DFT results

Crystal & Case & Functional & Remark & O K-edge onset energy (σ = 0.25 Mb) [eV] & Spectral centroid Ec of the oxygen K-edge absorption in the range 528 to 548 eV [eV] & O K-edge XAS peak position (1st of 2 peaks) [eV] & Photon energy of O K-edge absorption peak 2 of 2 [eV] \\
\hline
a-InGaZnO4 obtained at a quenching rate of 3 K ps⁻¹ & O atom (neighbours Ga at 1.82 Å (which has 4 O), Zn at 2.03 Å (4 O), In at 2.10 Å (6 O)), defect-free quenched configuration #5, spectral broadening 1 eV, measured ZnO peak used as the energy calibration standard & LAK with a full core hole on r²SCAN geometries & such values missed their lab check; a learned potential made the glass & 532.21 & 538.39 & 534.1 & 538.7 \\